Computed values

r2SCAN+rVV10 predicts that B5AsN4 [P21/c] has a computed band gap of 1.9 eV. r2SCAN predicts that Ti3Rh2 [P4/mmm, No. 123] has a computed band gap of 0.0 eV. r2SCAN predicts that LaRuSiO5 [P2_1/c, No. 14] has a computed band gap of 0.6 eV. r2SCAN+rVV10 gives Na3LuBr6 [C2/m] (no spin) a computed band gap of 5.0 eV. HSE06 gives CaMg3Te4 [R-3m] a computed band gap of 1.5 eV. r2SCAN gives LaCo2Al [Pmmn, No. 59] (no spin) a computed band gap of 0.0 eV. r2SCAN+rVV10 predicts that HgBeO2 [P1] has a computed band gap of 1.6 eV. r2SCAN predicts that double perovskite Sr2AlTaO6 has a computed band gap of 4.2 eV. HSE06 predicts that SnNbO3F [Pna2_1, No. 33] has a computed band gap of 3.4 eV. r2SCAN predicts that AlB2-type TaB2 [P6/mmm, No. 191] has a computed band gap of 0.0 eV. Measurements on it find a band gap of 0 eV (metallic, no gap). HSE06 predicts that Cu2SnO4 [I4_1/amd, No. 141] has a computed band gap of 2.7 eV. r2SCAN+U gives Mg4VO5 [R-3m, No. 166] a computed band gap of 2.5 eV. r2SCAN predicts that MnFeAs [P-62m] has a computed band gap of 0.0 eV. HSE06 gives NaFeO2 [R32, No. 155] a computed band gap of 3.9 eV. HSE06 gives WRe4OsC3 [Cmc21] a computed band gap of 0.0 eV. HSE06 predicts that Mg2C3 [Pnnm] has a computed band gap of 2.4 eV. r2SCAN+U+rVV10 predicts that BaDyFe4O7 [P1, No. 1] (remark: 4f levels left out) has a computed band gap of 1.3 eV. HSE06 gives Zn2SiO4 [Fd-3m, No. 227] a computed band gap of 4.5 eV. In the lab, Zn2SiO4 (willemite, R-3) shows a band gap of 5.4 eV. r2SCAN+rVV10 predicts that Rb2SCl4 [I4/mmm, No. 139] has a computed band gap of 2.5 eV. r2SCAN gives GeV2S4 [P-3m1, No. 164] a computed band gap of 0.7 eV. GW (G0W0 from HSE06) gives tetragonal scheelite BiVO4 [I4_1/a, No. 88] a computed band gap of 3.6 eV. DD-r2SCANH with spin-orbit coupling gives Tl2Ge2S5 [C2/c] a computed band gap of 3.3 eV. Experiment gives Tl2Ge2S5 (phase not stated) a band gap of 2.6 eV. r2SCAN+rVV10 predicts that AuSb4P5 [P2/m, No. 10] has a computed band gap of 0.0 eV. HSE06 gives RbHg2O2 [C2/m, No. 12] a computed band gap of 2.0 eV.